Calculated properties

Crystal & Symmetry & Case & Theory & Result \\
\hline
Mg2 Zn1 & No. 189 & (10-10) facet, d_slab = 4.6 Å & DFT-PBE & surface energy per unit area 0.76 J m-2 \\
Mo1 Pb2 & No. 181 & (0001) facet, d_slab = 5.0 Å & revPBE & calculated bandgap energy 0.00 eV \\
antifluorite K2O & - & (110) facet, d_slab = 11.2 Å & DFT-r2SCAN & electron affinity 1.10 eV \\
Si2 V1 & No. 151 & zinc dopant on a silicon site, on 1 of 18 sublattice sites & DFT-r2SCAN & near-Fermi-level density of states (DOS, window half-width ≈ 0.4 eV) 0.420 states/eV per atom \\